Calculated properties

According to DFT-r2SCAN, a Ruᵢ center in Ru-Al compound Ru₂Al₃ (I4/mmm, tetragonal) (most stable open-site configuration found, dumbbells excluded) has a relaxation volume (125-site supercell) of 25.1 Å³.